transition-state theory on RPBE//r2SCAN+rVV10 predicts that the reaction O-TaCl4* + SiH4 → O-TaHCl3* + SiH3Cl (ligand swap with a co-reactant; following O-H* + TaCl5 → O-TaCl4* + HCl; the grafted Ta is bonded to one O and one OH of the surface) on hydroxylated (101) surface of α-cristobalite SiO2, 4.9 OH nm⁻², all single silanols (1.63 nm² cell) (remark: not checked against measurements) has a log10 of the reaction rate per free site in s⁻¹ from the gas at 1 Torr and 100 °C of -7.7, a log10 of the reaction rate per free site in s⁻¹ from the gas at 1 Torr and 200 °C of -5.3, a log10 of the reaction rate per free site in s⁻¹ from the gas at 1 Torr and 300 °C of -3.8 and a log10 of the reaction rate per free site in s⁻¹ from the gas at 1 Torr and 400 °C of -2.7.
transition-state theory on rev-vdW-DF2//r2SCAN+rVV10 predicts that the reaction SiH4(g) + H* → SiH3* + H2(g) (exchange with a surface group; the molecule's Si atom gives one of its own H atoms to the leaving group, and takes the surface's) at a surface Ge atom on H-terminated Ge(001)-(2×1) (2.56 nm² cell) (remark: not checked against measurements) has a log10 of the reaction rate per free site in s⁻¹ from the gas at 1 Torr and 300 °C of -13.0, a log10 of the reaction rate per free site in s⁻¹ from the gas at 1 Torr and 400 °C of -10.2, a log10 of the reaction rate per free site in s⁻¹ from the gas at 1 Torr and 500 °C of -8.1 and a base-10 logarithm of the rate constant (s⁻¹) at 300 °C, with the adsorbed state as the initial state of -5.4.
transition-state theory on rev-vdW-DF2//r2SCAN+rVV10 predicts that the etch step (*Si)2(*SiCl)Si• + SF6(g) → (*Si)2(*SiCl)SiF + SF5(g) (the dangling bond taking F from SF6) on Cl-terminated Si(100)-(2×1) (one Cl per dimer atom) (1.18 nm² cell) (remark: r2SCAN+rVV10 missed its lab check on barriers; semilocal DFT tends to lower or remove radicals' barriers) has a log10 of the reaction rate per free site in s⁻¹ from the gas phase at 1 Torr and 250 °C of 4.5 and a log10 of the reaction rate per free site in s⁻¹ from the gas phase at 1 Torr and 600 °C of 4.4.
transition-state theory on HSE06-D3(BJ)//r2SCAN+rVV10 predicts that the reaction NH2(g) + H* → NH3(g) (abstraction by a radical) at a surface C atom at a step's edge on stepped H-terminated 4H-SiC(0001) surface with bilayer-high steps (2.62 nm² cell) (remark: r2SCAN+rVV10 missed its lab check on barriers) has a log10 of the reaction rate per free site in s⁻¹ from the gas at 1 Torr and 1100 °C of 3.2, a log10 of the reaction rate per free site in s⁻¹ from the gas at 1 Torr and 1350 °C of 3.4 and a log10 of the reaction rate per free site in s⁻¹ from the gas at 1 Torr and 1600 °C of 3.6.
transition-state theory on ωB97M-V//r2SCAN+rVV10 predicts that the etch step (*Ge)2(*SiH)GeH + HF(g) → (*Ge)2GeHF + *SiH2 (HF breaking the Ge-Si dimer bond) on H-terminated Si0.5Ge0.5(100)-(2×1) surface with one H per dimer atom (1.22 nm² cell) (remark: r2SCAN+rVV10 missed its lab check on barriers; one random arrangement of the alloy) has a log10 of the reaction rate per free site (s⁻¹) from the gas at 1 Torr and 25 °C of -22.7, a log10 of the reaction rate per free site (s⁻¹) from the gas at 1 Torr and 250 °C of -11.4, a log10 of the reaction rate per free site (s⁻¹) from the gas at 1 Torr and 600 °C of -5.4 and a base-10 logarithm of the forward rate constant in s⁻¹ at 25 °C, with the adsorbed state as the initial state of -15.8.
transition-state theory on RPBE//r2SCAN+rVV10 gives the reaction N-H* + SiH2Cl2 → N-SiH2Cl* + HCl (first ligand exchange) on AlN(10-10), with one NH2 on each top Al and one H on each top N (0.93 nm² cell) (remark: r2SCAN+rVV10 missed its lab check on barriers; a barrierless path may exist; a higher saddle may lie on the way; the saddle may be that of another motion) a log10 of the reaction rate per free site in s⁻¹ from the gas at 1 Torr and 100 °C of -15.5, a log10 of the reaction rate per free site in s⁻¹ from the gas at 1 Torr and 200 °C of -12.1, a log10 of the reaction rate per free site in s⁻¹ from the gas at 1 Torr and 300 °C of -9.8 and a log10 of the reaction rate per free site in s⁻¹ from the gas at 1 Torr and 400 °C of -8.2.
transition-state theory on HSE06-D3(BJ)//r2SCAN+rVV10 predicts that the ligand transfer F* + SiCl4 → Cl* + SiFCl3, which hands Cl to a top Hf atom (originally bonded to 5 F and 1 O) on amorphous HfO2 with 6.7 F per nm² (1.19 nm² cell) (remark: r2SCAN+rVV10 missed its lab check on barriers; one patch of a glass that a learned potential made; the surface is metastable, as it has a lower form) has a log10 of the reaction rate per free site (s⁻¹) from the gas at 1 Torr and 150 °C of -1.8, a log10 of the reaction rate per free site (s⁻¹) from the gas at 1 Torr and 250 °C of -1.4, a log10 of the reaction rate per free site (s⁻¹) from the gas at 1 Torr and 350 °C of -1.0, a base-10 logarithm of the forward rate constant in s⁻¹ at 150 °C, with the adsorbed state as the initial state of 1.3, a base-10 logarithm of the forward rate constant in s⁻¹ at 250 °C, with the adsorbed state as the initial state of 3.3 and a base-10 logarithm of the forward rate constant in s⁻¹ at 350 °C, with the adsorbed state as the initial state of 4.6.
transition-state theory on rev-vdW-DF2//r2SCAN+rVV10 gives the etch step CH3F(g) → CH3 (on 1 O) + F (on 2 Zn) (CH3F breaking its C-F bond) on bare wz-ZnO(10-10) slab (1.34 nm² cell) (remark: not checked against measurements) a log10 of the reaction rate per free site in s⁻¹ from the gas phase at 1 Torr and 25 °C of -17.6, a log10 of the reaction rate per free site in s⁻¹ from the gas phase at 1 Torr and 250 °C of -8.9, a log10 of the reaction rate per free site in s⁻¹ from the gas phase at 1 Torr and 600 °C of -4.0, a log10 of the forward rate constant (s⁻¹) at 25 °C, starting from the adsorbed reactant of -15.1, a log10 of the forward rate constant (s⁻¹) at 250 °C, starting from the adsorbed reactant of -3.4 and a log10 of the forward rate constant (s⁻¹) at 600 °C, starting from the adsorbed reactant of 2.8.